Task: estimate the ωB97M-V//ωB97X-D3(BJ) result for the HfCl3⁺ + NiPr2 + 2e⁻ channel in electron ionization of gas-phase HfCl3(NiPr2) (remark: not checked against measurements).
Answer: thermochemical threshold energy at 0 K 12.11 eV

Q: What does B2GP-PLYP-D3(BJ)//ωB97X-D3(BJ) give for the gas-phase dissociative ionization e⁻ + GaCl(PH3) → Ga(PH3)⁺ + Cl + 2 e⁻ (remark: not checked against measurements)?
A: The thermochemical threshold energy at 0 K is 9.96 eV.